Simulation summary

Task: estimate the DFT (r2SCAN) result for La8IrZn2 [C2/m].
Answer: interband ε2 (3 eV) 11 and interband ε2 (5 eV) 5.3

Q: What does DFT (r2SCAN) give for Zn2Au4Ni [I4/mmm, #139]?
A: The interband ε2 (3 eV) is 10 and the interband ε2 (5 eV) is 5.6.

Task: estimate the DFT (r2SCAN) result for GaInYLa [P4mm, #99].
Answer: interband ε2 (3 eV) 11 and interband ε2 (5 eV) 5.2

Q: What does DFT (r2SCAN) give for RhHf [Immm, #71]?
A: The interband ε2 (3 eV) is 12 and the interband ε2 (5 eV) is 15.

Q: What does DFT (r2SCAN) give for Ca2ScPt7Si3 [I-4m2]?
A: The interband ε2 (3 eV) is 13 and the interband ε2 (5 eV) is 7.8.

Task: estimate the DFT (r2SCAN) result for LaIrAs2 [Cmcm].
Answer: interband ε2 (3 eV) 13 and interband ε2 (5 eV) 9.1

Q: What does DFT (r2SCAN) give for Cr4GeSiC2 [P-6m2]?
A: The interband ε2 (3 eV) is 15 and the interband ε2 (5 eV) is 13.

Task: estimate the DFT (r2SCAN) result for Ga2Ni2La [I4/mmm, #139].
Answer: interband ε2 (0.5 eV) 85, interband ε2 (0.75 eV) 38, interband ε2 (1 eV) 19, interband ε2 (1.25 eV) 11, interband ε2 (1.5 eV) 12 and interband ε2 (2 eV) 10

Q: What does r2SCAN+rVV10 give for Bi4ZrHf [P2/m, #10]?
A: The interband ε2 (3 eV) is 18 and the interband ε2 (5 eV) is 8.5.

Task: estimate the DFT (r2SCAN) result for TbHg [Pm-3m].
Answer: interband ε2 (0.5 eV) 21, interband ε2 (0.75 eV) 15, interband ε2 (1 eV) 16, interband ε2 (1.25 eV) 22, interband ε2 (1.5 eV) 19 and interband ε2 (2 eV) 16

Q: What does DFT (r2SCAN) give for Ga2La8Sb [C2/m, #12]?
A: The interband ε2 (3 eV) is 10 and the interband ε2 (5 eV) is 5.4.

Task: estimate the DFT (r2SCAN) result for In2Ag10Sr [Fmmm, #69].
Answer: interband ε2 (0.5 eV) 118, interband ε2 (0.75 eV) 83, interband ε2 (1 eV) 52, interband ε2 (1.25 eV) 29, interband ε2 (1.5 eV) 20 and interband ε2 (2 eV) 9.4

Task: estimate the DFT (r2SCAN) result for AlCu2Pt6 [P42/mnm, #136].
Answer: interband ε2 (3 eV) 12 and interband ε2 (5 eV) 5.5

Q: What does DFT (r2SCAN) give for Zn2Pt3Nb [P4/mmm, #123]?
A: The interband ε2 (0.5 eV) is 37, the interband ε2 (0.75 eV) is 38, the interband ε2 (1 eV) is 39, the interband ε2 (1.25 eV) is 34, the interband ε2 (1.5 eV) is 30 and the interband ε2 (2 eV) is 22.

Q: What does DFT (r2SCAN) give for Ga4Zn [P-421c, #114]?
A: The interband ε2 (3 eV) is 8.9 and the interband ε2 (5 eV) is 1.7.

Task: estimate the DFT (r2SCAN) result for Al2GaRu3 [Cmmm, #65].
Answer: interband ε2 (3 eV) 12 and interband ε2 (5 eV) 5.6